Computed values

phenacite-type Ge$_{3}$N$_{4}$, 15 GPa by HSE06 → calculated smallest direct gap 4.555 eV
Cd3Zn2STe4 (Cm), -2.4% biaxial strain in the (010) plane by LDA → calculated smallest direct gap 0.624 eV
Al3AsSb2 (I-4m2), +3% uniaxial strain along [001] by HSE06 → calculated smallest direct gap 1.555 eV
B1 Ga3 P4 (P$\bar{4}$m2, No. 115), +2.25% biaxial strain in (001), no Poisson relaxation by GW (G0W0@HSE06) → calculated smallest direct gap 1.727 eV
B6 P1 (R$\bar{3}$m, No. 166), 10 GPa by LDA → calculated smallest direct gap 2.467 eV
F6 Li2 Ti1 (P$\bar{3}$1m, No. 162) by r2SCANh → calculated smallest direct gap 6.450 eV
ordered TlI$_{0.5}$Cl$_{0.5}$ (Amm2, No. 38), +0.5% equibiaxial strain in (001) by r2SCAN+rVV10 → calculated smallest direct gap 2.129 eV
ordered YHf$_{0.5}$Zr$_{0.5}$NO$_{2}$ (C2, No. 5), in the La$_{2}$HfZrN$_{2}$O$_{4}$ lattice by r2SCAN → calculated smallest direct gap 3.091 eV
Mg1 N2 Ti1 (R$\bar{3}$m, No. 166), 1.5 GPa by B3PW91 → calculated smallest direct gap 2.918 eV
Al1 Nb1 O4 (P2/c, No. 13), -2% equibiaxial strain in (100) by LDA → calculated smallest direct gap 3.045 eV
CdI2-type SiS2 (P-3m1) by r2SCAN0 → calculated smallest direct gap 3.879 eV
Al2 As3 Ga5 P4 (R3m, No. 160) by DD-r2SCANH+SOC → calculated smallest direct gap 2.092 eV